Calculations on NiGeO3 (space group R32) with DFT-r2SCAN yield a single-crystal elastic constant C44 of 106.8 GPa, a largest local magnetic moment (spin contribution) of 1.666 μ_B, a VRH Poisson's ratio of 0.289, a longitudinal wave speed c_L in a polycrystal of 7.726 km/s, an aggregate shear-wave velocity V_S of 4.207 km/s and a Debye temperature from elastic constants of 659.7 K.
Calculations on Ti4CuNi (space group P4/mmm, No. 123) with EAM (force field) (remark: doubtful: it relaxed to a cell whose proportions differ from the given one's by over 8%) yield a single-crystal elastic constant C44 of 79.01 GPa, a VRH Poisson's ratio of 0.353, a longitudinal wave speed c_L in a polycrystal of 5.414 km/s, an aggregate shear-wave velocity V_S of 2.578 km/s and a Debye temperature from elastic constants of 346.0 K.